Simulation summary

r2SCAN predicts that ZrNb3Fe8 (R3m) has an electric field gradient (EFG) V$_{zz}$ at zirconium nuclei of 0.12 ×10²¹ V/m², an asymmetry parameter of the electric field gradient at Zr of 0.00, an unsigned quadrupole coupling constant (QCC) of Zr of 0.516 MHz and a highest Zr NQR frequency of 0.155 MHz.

r2SCAN+U gives monoclinic NaTi$_{2}$Cl$_{6}$ (C2/m, #12) a formation energy of -1.94 eV per atom.

r2SCAN+rVV10 gives Ta2Te2Se (C2/m) an average interband ε₂ between 800 and 2500 nm of 11.

r2SCAN+rVV10 predicts that monoclinic BiAlTe$_{3}$ (P2$_{1}$/m, #11) has a Bader partial charge averaged over Bi sites of 0.81 e, a Bader partial charge averaged over Al sites of 1.97 e and a Bader partial charge averaged over Te sites of -0.93 e.

r2SCAN+rVV10 gives Gd6FeBi2 (P-62m) a Fermi-level DOS including spin-orbit effects of 0.65 per eV per atom.

r2SCAN+rVV10 gives triclinic Hg$_{2}$HfCl$_{5}$ (P$\bar{1}$, #2) a Bader partial charge averaged over Hg sites of 0.36 e, a Bader partial charge averaged over Hf sites of 2.49 e and a Bader partial charge averaged over Cl sites of -0.64 e.

r2SCAN predicts that orthorhombic ZnV$_{2}$O$_{6}$ (Amm2, #38) has a m$_{h}$* along a of 1.4 mₑ and a hole mass along the b-axis of 2.8 mₑ.

r2SCAN+rVV10 predicts that rhombohedral TiV$_{3}$Se$_{8}$ (R$\bar{3}$m, #166) has an unsigned quadrupole coupling constant (QCC) of V of 4.81 MHz and a highest V NQR frequency of 1.00 MHz.

r2SCAN+rVV10 predicts that La4ZrP5 (I4) has a bulk modulus B of 82 GPa.

r2SCAN+rVV10 shifted to the HSE06 gap gives Cs2TlSn2Br7 (I4/mmm) a static refractive index n(0) of 2.27, a high-frequency relative permittivity of 5.15, a real part of the complex refractive index at 589 nm of 2.54, a Δn (long-wavelength limit) of 0.220, a 589 nm birefringence of 0.317 and a lowest photon energy with direct absorption coefficient α$_{dir}$ ≥ 1 μm⁻¹ of 1.44 eV.

r2SCAN+rVV10 predicts that triclinic Hg$_{2}$PuCl$_{8}$ (P$\bar{1}$, #2) has an average Bader volume of Hg of 21.1 Å^3, an average Bader volume of Pu of 18.1 Å^3 and an average Bader volume of Cl of 30.1 Å^3.

r2SCAN+rVV10 predicts that C6H10N4O (P-1) has an energy separation ΔE to the next valence band of 0.09 eV.